{"compound": "Ru", "space_group": "P63/mmc", "system": "randomly placed Hf atoms on Ru sites, 3.1 per 100 lattice sites", "method": "PBEsol", "shortest distance from Hf to the nearest Hf [Å]": 2.81, "shortest distance from Hf to the nearest Ru [Å]": 2.60, "shortest distance from Ru to the nearest Ru [Å]": 2.54}